rhombohedral BiBa2SbO6 was studied in a symmetry test for polarity (on r2SCAN's structure), where its intrinsic coercive field equals 0 MV/cm.